Simulation summary

| Formula | System | Functional | Shortest bond from adsorbate Zn to surface Re [Å] | Shortest bond from adsorbate C to surface Re [Å] | Shortest bond from adsorbate H to surface Re [Å] |
|---|---|---|---|---|---|
| Zn(C2H5)2 on bare Re(0001) | coverage 0.95 per nm², reacted: split into ZnC2H5 (on Re) and C2H5 (on Re), 1 Zn-C bond opened | r²SCAN+rVV10 | 2.68 | 2.30 | 2.01 |